[LDA] Ti-Mo compound TiMo₆ in Fmmm, (100) slab, film 6.3 angstroms in thickness: WF = 4.21 eV
[revM11] zinc aluminum tin nitride ZnAl₂SnN₄ in Pm, substitutional Bi impurity at the Sn site, 1/4 substitution: calculated highest occupied to lowest unoccupied eigenvalue gap = 5.799 eV, total magnetic moment per cell = 1 μB, maximum local spin moment = 0.302 μB
[OFR2] PbGe₂F₆ in C2/m: hole effective mass (harmonic mean over directions) = 1.392 m0
[r2SCAN+SOC] Pd₆Ge₂S in P6̄2m, (101̄0) slab, film 17.9 angstroms in thickness: WF = 4.69 eV
[HSE06] scandium manganese arsenide Sc₆MnAs₂ in P6̄2m, (101̄0) slab, film 12.5 angstroms in thickness (remark: doubtful: it includes the strain energy of another functional's geometry): specific surface energy = 1.06 J/m^2
[SevenNet-0 (machine-learned potential)] B2 TmCd, substitutional Sn impurity at the Cd site, 1/16 substitution: substitution energy E_sub = -0.84 eV
[HSE06] magnesium nitride Mg₃N₂ in P6₃/mmc, (101̄0) slab, film 12.0 angstroms in thickness: specific surface energy = 1.39 J/m^2
[r2SCAN] magnesium lanthanum iron sulfide MgLa₂FeS₆ in R3̄: net spin moment = 0.20 Bohr magnetons per atom